Calculated properties

| formula | space group | system | theory | remark | result |
|---|---|---|---|---|---|
| β-molybdenum diboride | - | Mo-site Al, 1 in 8 | GGA-PBEsol | - | substitutional energy 1.71 eV |
| Cs$_{3}$H$_{2}$F(100) surface | I4/mmm | 4.3 Å film | HSEsol | doubtful: it includes the strain energy of another functional's geometry | surface formation energy 0.18 J/m2 |
| Cu$_{2}$InSb | Pmc2$_{1}$ | - | vdW-DF-cx | - | DOS near E$_{F}$ (about ±0.4 eV) 0.307 states/eV per atom |
| FeCo$_{4}$Ge | - | film, in (100) orientation,, about 15 Å thick (on the ordered crystal's own axes), with Ni for the outermost Co | GGA-PBEsol | - | mean nearest-neighbor separation 2.423 angstrom; out-of-plane distance between the outermost atoms 13.50 angstrom; nearest-neighbour separation between a substitutional atom and the host film 2.386 angstrom |
| FeSi-type ruthenium monosilicide | P2$_{1}$3 | Ru-site Nb, 1 in 16 | GGA-PBEsol | - | substitutional energy 0.84 eV |
| Zn2HgO3 | C2/m | - | MACE-MPA-0 (machine-learned potential) | - | volume per atom 12.7 Å³ per atom |
| Zr$_{2}$PtSi$_{2}$Ge(100) surface | Pmn2$_{1}$ | 8.1 Å film | r²SCAN | - | calculated band gap E$_{g}$ 0.00 eV |
| CaIr2In7 | I4/mmm | neutral In vacancy (12-fold site), 30-atom cell | r²SCAN | - | average nearest-neighbor outward relaxation at the defect site -0.022 angstrom; largest displacement magnitude among host-lattice atoms 0.048 angstrom |
| Ba$_{2}$Sr$_{3}$Au$_{2}$O$_{8}$ | Fmm2 | - | M06 | - | calculated band gap E$_{g}$ 3.67 eV |
| TlGeF$_{2}$Br | P$\bar{1}$ | neutral Br vacancy, 30-atom cell | HSE06 | - | calculated widest band gap in the vicinity of the Fermi level 2.254 eV; calculated electronic gap between occupied and empty levels 1.232 eV; total spin magnetic moment of the cell 1 μB; largest atomic spin magnetic moment 0.119 μB |
| LuPd$_{2}$Si | Pnma | - | HSE06 | - | DOS near E$_{F}$ (about ±0.4 eV) 0.277 states/eV per atom |
| TiRh2Pd | P4/mmm | - | r2SCAN+SOC | - | DOS near E$_{F}$ (about ±0.4 eV) 0.791 states/eV per atom |
| Ba$_{3}$MnN$_{3}$ | P6$_{3}$/m | - | optPBE-vdW | - | DOS near E$_{F}$ (about ±0.4 eV) 0.497 states/eV per atom; spin polarization near the Fermi level 54.09 %; largest atomic spin magnetic moment 0.888 μB |
| YScSb2 | P-3m1 | - | MACE-MPA-0 (machine-learned potential) | - | wavenumber of the lowest-lying optical phonon at the Brillouin zone centre (negative if imaginary) 97.20 cm⁻¹ |
| PdNi | - | (11-20) film, about 8 Å thick | HSE06 | - | work function 4.36 eV |
| V2S | P4/nmm | sheet, 1 layer | r²SCAN | - | DOS near E$_{F}$ (about ±0.2 eV) 0.780 states/eV per atom |
| CaScAu$_{4}$Al$_{2}$ | R$\bar{3}$m | neutral Sc-on-Ca antisite defect, 32-atom cell, from the pure elements | GGA-PBEsol | - | defect formation energy -0.21 eV |
| Ti$_{5}$MnPt$_{6}$ | Immm | - | GGA-PBEsol | - | DOS near E$_{F}$ (about ±0.4 eV) 0.892 states/eV per atom; spin polarization near the Fermi level -3.44 %; VRH shear modulus G 98.69 GPa; Young's modulus (Voigt–Reuss–Hill average) 255.7 GPa; largest atomic spin magnetic moment 2.702 μB; ν$_{H}$ 0.296 |
| CoAg$_{3}$Cu$_{2}$(11$\bar{2}$0) surface | P3m1 | 8.2 Å film | BEEF-vdW | - | net magnetization 0.28 Bohr magnetons per atom |
| NbRuCo | - | film, in (11$\bar{2}$0) orientation,, about 8 Å thick, with Ni for the outermost Co | GGA-PBEsol | - | DOS near E$_{F}$ (about ±0.2 eV) 0.901 states/eV per atom |
| Mg6AuGa | I4/mmm | (100) surface, 9.8 Å film | r2SCAN+D3(BJ) | - | surface formation energy 0.84 J/m2 |
| KPrTe4 | P4/nbm | - | GAM | - | net magnetization 0.37 Bohr magnetons per atom |
| Nb3Au2 | I4/mmm | Ga substituting for Au, 1 in 10 | GGA-PBEsol | - | substitutional energy -0.07 eV |
| Ti$_{3}$Cu$_{4}$Ge$_{2}$(10$\bar{1}$0) surface | P$\bar{6}$2m | 21.2 Å film | MACE-MPA-0 (machine-learned potential) | - | surface formation energy 1.85 J/m2 |
| Mg$_{2}$Y$_{3}$In(11$\bar{2}$0) surface | P$\bar{3}$m1 | 10.6 Å film | HSE06 | - | DOS near E$_{F}$ (about ±0.2 eV) 0.878 states/eV per atom |
| EuPd$_{3}$(111) surface | Pm$\bar{3}$m | 4.7 Å film | HSE06 | - | calculated band gap E$_{g}$ 0.00 eV |
| U$_{2}$N$_{3}$ (uranium sesquinitride) | P$\bar{3}$m1 | (0001) slab, 5.7 Å film | HSEsol | - | largest atomic spin magnetic moment 1.381 μB |
| SrFeGa4 | Pmma | Si substituting for Ga (4-fold site), 1 in 16 | GGA-PBEsol | doubtful: a label or description may not fit the structure that was computed | substitutional energy -0.40 eV |
| ordered FeGa$_{0.5}$Al$_{0.5}$ | Pm$\bar{3}$m | neutral Fe-on-Ga antisite defect (site 2 of 2), 32-atom cell | PBEsol+DMFT | - | maximum PM-phase persistent d-shell moment 2.446 μB; largest equal-time local magnetic moment of any d shell 2.705 μB |
| 2H-gallium(III) phosphide | - | Ga-site Ti, 1 in 18 | r2SCAN+rVV10 | - | substitutional energy 0.49 eV |
| Ti2Pt2NiCuAl2 | P-4m2 | Ag substituting for Ni, 1 in 4 | N12 | - | DOS near E$_{F}$ (about ±0.4 eV) 0.571 states/eV per atom |
| YPtSi$_{2}$ | P2$_{1}$/m | neutral Si vacancy (4-fold site), 32-atom cell, from the pure elements | HSE06 | doubtful: it includes the strain energy of another functional's geometry | defect formation energy 1.61 eV |